Calculated properties

When B_i at the Σ3 (112)[1-10] STGB in CsCl-type RuAl (1.15 solute atoms per nm²) is calculated with r2SCAN (remark: not checked against measurements), the E_seg (best site, relative to the matching site in bulk RuAl, negative if bound) is -1.34 eV.